| compound | space group | case | functional | result |
|---|---|---|---|---|
| ordered CdSe0.6Te0.4 | Imm2 | (010)-plane biaxial strain: -1.6% | hybrid DFT (HSE06) | unit-cell edge length a 4.393 Å; length of lattice vector b 22.66 Å; c-axis lattice parameter 6.202 Å; theoretical density 5.671 g/cm³; mean nearest-neighbour distance 2.684 Å; shortest Cd nearest-neighbour distance 2.652 Å |
| Pb3Sn3S2Se4 | P-3m1 | ε_[1-100] = +1.5%, uniaxial | DFT (r2SCAN) | unit-cell edge length a 4.307 Å; c-axis lattice parameter 20.79 Å; theoretical density 6.811 g/cm³; mean nearest-neighbour distance 3.000 Å; shortest Pb nearest-neighbour distance 2.987 Å; first-shell Pb bond distance (max.) 3.087 Å |
| CaIn2O4 | P21/m | - | DFT (r2SCAN) | unit-cell edge length a 6.279 Å; length of lattice vector b 4.299 Å; c-axis lattice parameter 7.359 Å; theoretical density 5.607 g/cm³; mean nearest-neighbour distance 2.151 Å; conventional unit cell angle β 95.84 ° |
| K2CuIrH6 (potassium copper iridium hydride) | P-3m1 | - | hybrid DFT (HSE06) | unit-cell edge length a 5.733 Å; c-axis lattice parameter 4.993 Å; theoretical density 3.973 g/cm³; mean nearest-neighbour distance 1.955 Å; shortest Ir nearest-neighbour distance 1.681 Å; first-shell Ir bond distance (max.) 1.681 Å |